Simulation summary

AlMn (space group Pm-3m, no. 221), [111] axis strained uniaxially by -0.75% / r²SCAN (remark: doubtful) / energy relative to the unstrained cell: 0.295 meV/atom / uniaxial stress, positive in tension: -2.197 GPa